Simulation summary

Calculations on Mn2CoAuP2 [Pmn21] with PW91 yield a theoretical band-gap energy of 0.00 eV.

Calculations on tetragonal ordered Ga<sub>0.875</sub>Al<sub>0.125</sub>P [P-4m2] with HSE06@PBE yield a theoretical band-gap energy of 2.20 eV.

Calculations on a two-dimensional crystal of ordered WS<sub>1.5</sub>Se<sub>0.5</sub> (uniaxial Δa/a<sub>0</sub> = +1.5%, with a the shortest lattice vector) with GGA-PBE yield a theoretical band-gap energy of 1.85 eV.

With HSE, we obtain for trigonal GaIn<sub>3</sub>Se<sub>3</sub>S [P3m1] (applied [1-100]–[0001] shear of +4.5%) a theoretical band-gap energy of 1.32 eV.

With PBE+D3(BJ), we obtain for rhombohedral GaIn<sub>3</sub>Se<sub>2</sub>S<sub>2</sub> [R3m] (biaxial ε<sub>∥</sub> = -0.5%, (0001) plane) a theoretical band-gap energy of 0.70 eV.

With LDA, we obtain for VSnS4 [P2/m] (-1.6% uniaxial strain along [001]) a theoretical band-gap energy of 0.00 eV.

With PBE0@PBE, we obtain for LiAgClBr [P4/mmm] a theoretical band-gap energy of 3.29 eV.

Calculations on trigonal Sn<sub>4</sub>AuPd<sub>6</sub>Ag [P-3m1] (external pressure of 3 GPa) with GGA-PBE yield a theoretical band-gap energy of 0.00 eV.

Calculations on CoNi2Si6 [Immm] (+2% uniaxial strain along [100], other dimensions held) with GGA-PBEsol yield a theoretical band-gap energy of 0.00 eV.

Calculations on trigonal GeSi<sub>5</sub>C<sub>6</sub> [P3m1] ((0001) biaxial strain, ε<sub>∥</sub> = -4.5%, ε<sub>⊥</sub> = 0) with GGA-PBE yield a theoretical band-gap energy of 1.35 eV.

Calculations on cubic V<sub>3</sub>O<sub>4</sub> [Fd-3m] (biaxial ε<sub>∥</sub> = +2.4%, (001) plane) with HSE yield a theoretical band-gap energy of 0.00 eV.

With HSE06@PBE, we obtain for tetragonal LaNaCs<sub>2</sub>Cl<sub>6</sub> [P4/mmm] (P4/mmm configuration, 33% heteroatomic pairs) a theoretical band-gap energy of 4.53 eV.

With HSE06@PBE, we obtain for hexagonal ordered W<sub>0.25</sub>Mo<sub>0.75</sub>Te<sub>2</sub> [P-6m2] (+3% [1-100] uniaxial strain, lateral dimensions fixed) a theoretical band-gap energy of 1.06 eV.

Calculations on orthorhombic GeF<sub>2</sub> [P2<sub>1</sub>2<sub>1</sub>2<sub>1</sub>] with GGA-PBE yield a theoretical band-gap energy of 3.96 eV.

With r²SCAN, we obtain for orthorhombic ReMo<sub>2</sub>WS<sub>8</sub> [Pmm2] a theoretical band-gap energy of 0.00 eV.

Experiment gives C (diamond, Fd-3m) a band gap of 5.4 eV (298 K). With B3LYP, we obtain for C [Cmcm] a theoretical band-gap energy of 4.65 eV.